Calculated properties

formula & space group & case & method & relative change in the (0001) interplanar spacing [%] \\
\hline
trigonal AlGa2P2As & P3m1 & ε_biax = +3.6% in the (0001) plane & r2SCAN & -1.479 \\
rhombohedral MoV6 & R-3 & ε_biax = +3% in the (0001) plane & r2SCAN & -4.299 \\
rhombohedral MoCr3Nb2 & R-3m & ε_biax = +0.5% in the (0001) plane & r2SCAN & -0.600 \\
rhombohedral ordered Mg0.5Zn0.5O & R3m & ε_biax = -2% in the (0001) plane & PBEsol & 1.516 \\
HfSSe & P3m1 & +1% biaxial strain in the (0001) plane & r2SCAN+D3(BJ) & -0.450 \\
trigonal ordered PbGe0.5Sn0.5 & P3m1 & ε_biax = -1.6% in the (0001) plane & r2SCAN & 0.887 \\
rhombohedral SnMgBr6 & R-3 & ε_biax = +1.5% in the (0001) plane & r2SCAN & -0.942 \\
ScSnIO6 & P312 & +1.2% biaxial strain in the (0001) plane & r2SCAN & -1.347 \\
trigonal LuY2LaO6 & P3m1 & ε_biax = -1.5% in the (0001) plane & r2SCAN & 1.757 \\
trigonal Pt4HfSe9Te & P3m1 & ε_biax = +2.4% in the (0001) plane & r2SCAN+D3(BJ) & -3.797 \\
10H-zinc sulfide & - & ε_biax = -0.8% in the (0001) plane & r2SCAN & 0.496 \\
trigonal Ir6CoFe2 & P-31m & ε_biax = +1.5% in the (0001) plane & PBEsol & -0.744 \\
rhombohedral ordered CdS0.25Se0.75 & R3m & ε_biax = -1% in the (0001) plane & HSE06 & 0.838 \\
MgZn4S4Se & R3m & +2% biaxial strain in the (0001) plane & r2SCAN & -1.248 \\
PtCoO2 & R-3m & -1.2% biaxial strain in the (0001) plane & r2SCAN & 0.532 \\
NbWSSe3 & P3m1 & -1.6% biaxial strain in the (0001) plane & r2SCAN+D3(BJ) & 0.542 \\
rhombohedral Al3GaBAs5 & R3m & ε_biax = -1.5% in the (0001) plane & HSE06 & 0.688 \\
trigonal GeS (germanium monosulfide) & P3m1 & ε_biax = -1% in the (0001) plane & r2SCAN+rVV10 & 1.157 \\
rhombohedral In2Zn3O6 & R3m & ε_biax = -1.5% in the (0001) plane & HSE06 & 1.244 \\
rhombohedral AuK2Cs3Sb2 & R-3m & ε_biax = +1.2% in the (0001) plane & r2SCAN & -0.282 \\
LiRuF6 & P312 & -1.2% biaxial strain in the (0001) plane & HSE06 & 0.505 \\
AuBiS2 & R-3m & +0.75% biaxial strain in the (0001) plane & r2SCAN & -0.513 \\
rhombohedral GaInSSe & R3m & ε_biax = -3% in the (0001) plane & r2SCAN+D3(BJ) & 1.808 \\
trigonal Ti2HfSiC4 & P3m1 & ε_biax = +0.8% in the (0001) plane & r2SCAN & -0.882 \\
trigonal V2SiMoC4 & P3m1 & ε_biax = -1.5% in the (0001) plane & r2SCAN & 1.383 \\
hexagonal Au2ScHgSi2 & P-6m2 & ε_biax = +1.5% in the (0001) plane & r2SCAN & -1.480 \\
rhombohedral lanthanum ferrite & R-3c & ε_biax = -1.2% in the (0001) plane & r2SCAN & 0.739 \\
trigonal Ga2InAsSb2 & P3m1 & ε_biax = -1.2% in the (0001) plane & r2SCAN & 0.607 \\
trigonal Nb5TaS6 & P-31m & ε_biax = +2% in the (0001) plane & r2SCAN & -1.474 \\
rhombohedral CsPbBr3 (cesium lead bromide) & R-3c & ε_biax = -1.5% in the (0001) plane & HSE06 & 2.146 \\
trigonal YLa2O3 & P-3m1 & ε_biax = -2.4% in the (0001) plane & r2SCAN & 2.922 \\
rhombohedral Cd3Mg2S3Se2 & R3m & ε_biax = -3% in the (0001) plane & HSE06 & 2.429 \\